Calculated properties

HSE predicts that TiTaIrNi₅ (Pmm2) (-1.5% equibiaxial strain in (010), other strain components zero) has an energy difference ΔE with respect to the unstrained lattice of 9.769 meV/atom and a mean in-plane stress (negative in compression) of -8.979 GPa.

PET-OMAD-S (machine-learned potential) gives Ni₄Ru₃Al (Pmmm) (+1.5% equibiaxial strain in (001), other strain components zero) an energy difference ΔE with respect to the unstrained lattice of 8.417 meV/atom and a mean in-plane stress (negative in compression) of 7.345 GPa.

CHGNet 0.3.0 (machine-learned potential) gives Ti₃Si₅Ge (C2) (ε = -2.25% along [100], all other strain components zero) an energy difference ΔE with respect to the unstrained lattice of 3.311 meV/atom and an axial stress under uniaxial loading (tensile positive) of -3.294 GPa.

rev-vdW-DF2 gives manganese disulfide (MnS₂) (P6₃mc) ((0001)-plane biaxial strain: -1.2%) (remark: doubtful) an energy difference ΔE with respect to the unstrained lattice of 0.823 meV/atom.